First-principles data

Q: What does r2SCAN+rVV10 give for the Co2MnGa(111) [Fm-3m]/Ti2AlN(0001) [P63/mmc] interface?
A: The work of separation is 4.95 J/m², the shortest distance across is 2.07 Å and the contact potential is -0.823 eV.

Task: estimate the r2SCAN meta-GGA result for MoSi2 on GaSb(001).
Answer: interface energy 2.00 J/m²

Task: estimate the HSE06 + spin-orbit coupling result for the In0.5Al0.125Ga0.375As0.125Sb0.875/In0.875Al0.125As0.125Sb0.875 interface (substrate: In0.5Al0.125Ga0.375As0.125Sb0.875(001)).
Answer: electron barrier from the first layer into the second -0.0226 eV, hole barrier from the first layer into the second -0.118 eV, theoretical first layer's gap 0.389 eV and theoretical second layer's gap 0.248 eV

Task: estimate the r2SCAN meta-GGA result for Sc2CoCuSn2 intermetallic (P3m1, No. 156).
Answer: density 6.60 g/cm³, energy above competing phases 41 meV/atom, cohesive energy 4.37 eV/atom and states at Fermi level 0.46 per eV per atom

Q: What does r2SCAN+rVV10 give for the TiSi(110) [Pnma]/InP(110) [F-43m] interface?
A: The shortest distance across is 2.25 Å and the interface dipole is -0.367 eV.

Task: estimate the r2SCAN+rVV10 with HSE06 band edges result for monolayer BiOBr stacked on monolayer ZrSe3 (remark: this method failed a lab check: barrier for holes).
Answer: hole barrier from the lower sheet into the upper 2.15 eV

Task: estimate the HSE06 + spin-orbit coupling result for the In0.1875Al0.1875Ga0.625P/Ge interface (substrate: Ge(110)).
Answer: hole barrier from the first layer into the second -1.05 eV, theoretical first layer's gap 2.07 eV and theoretical second layer's gap 0.716 eV

Q: What does HSE06 + spin-orbit coupling give for the GaAs/GaP0.625As0.375 interface (substrate: Al0.5Ga0.5P(001))?
A: The electron barrier from the first layer into the second is 0.0234 eV, the hole barrier from the first layer into the second is 0.417 eV, the theoretical first layer's gap is 1.48 eV and the theoretical second layer's gap is 1.92 eV.

Task: estimate the HSE06 with r2SCAN's spin-orbit shift result for monolayer Mg(OH)2 stacked on monolayer SbI3.
Answer: theoretical lower sheet's gap 2.42 eV and theoretical upper sheet's gap 4.69 eV

Task: estimate the r2SCAN+rVV10 with HSE06 band edges result for CaMg2Sb2(0001) [P-3m1] on top of SiO2(01-11) [P3221], fit 2.
Answer: valence offset (film less substrate) 4.90 eV and conduction offset (film less substrate) -1.79 eV

Q: What does r2SCAN meta-GGA give for Ti2Se (titanium selenide) (P63/mmc, No. 194)?
A: The bulk modulus is 118 GPa.

Q: What does r2SCAN meta-GGA give for a film of PdCoO2 on GaAs(110)?
A: The interface energy is -1.36 J/m².

Q: What does r2SCAN+rVV10 give for the Sb2Te(0001) [P-3m1]/Sr3GaN3(0001) [P63/m] interface (remark: this method failed a lab check: work of separation)?
A: The work of separation is 0.610 J/m².

Q: What does r2SCAN meta-GGA give for Zr3GeO8 (I-42m, No. 121)?
A: The energy of formation is -3.27 eV/atom.

Task: estimate the r2SCAN+rVV10 result for Ir(001)/LaAlO3(10−10) (rhombohedral perovskite structure) (remark: this method failed a lab check: a work of adhesion's change between two substrates).
Answer: work of separation 1.36 J/m², work of adhesion (at most twice the metal's surface energy) 1.36 J/m² and contact angle 128 degrees

Q: What does r2SCAN meta-GGA give for a NiTi gate on a-Al2O3 (remark: a learned potential made the glass; this method failed a lab check: effective work function on HfO₂)?
A: The effective work function is 3.85 eV.

Task: estimate the r2SCAN+rVV10 with HSE06 band edges result for Pt(111) on YAlO3(100) (orthorhombic perovskite structure).
Answer: electron barrier 3.99 eV

Task: estimate the r2SCAN+rVV10 with HSE06 band edges result for Ba4Sb2O(101) [I4/mmm] on top of Al2Ge2O7(11-1) [C2/c].
Answer: valence offset (film less substrate) 4.61 eV and conduction offset (film less substrate) -0.0889 eV

Task: estimate the r2SCAN+rVV10 with HSE06 band edges result for F-43m NbRuSb(110) on Pn-3m Cu2O(110).
Answer: valence offset (film less substrate) 1.10 eV and conduction offset (film less substrate) 0.138 eV

Q: What does r2SCAN+rVV10 give for Pnma Co2Si(001) on P-3m1 BaMg2Sb2(10-11) (remark: this method failed a lab check: work of separation)?
A: The work of separation is 1.39 J/m².

Task: estimate the r2SCAN meta-GGA result for a Mn3Co gate on a-ZrO2 (remark: a learned potential made the glass; this method failed a lab check: effective work function on HfO₂).
Answer: effective work function 4.21 eV

Task: estimate the r2SCAN+rVV10 result for the PdCu3(111) [Pm-3m]/Ba3As2O8(0001) [R-3m] interface (remark: this method failed a lab check: work of separation).
Answer: work of separation 0.516 J/m²

Task: estimate the r2SCAN+rVV10 with HSE06 band edges result for CaHI(001) [P4/nmm] covered by Al(100) [Fm-3m] (remark: this method failed a lab check: a barrier's change between two metals on one substrate).
Answer: electron barrier 1.35 eV and hole barrier 2.56 eV

Task: estimate the r2SCAN+rVV10 result for monolayer BN stacked on monolayer MoS2.
Answer: binding energy 17.6 meV/Å², spacing 3.39 Å and interface dipole -0.169 eV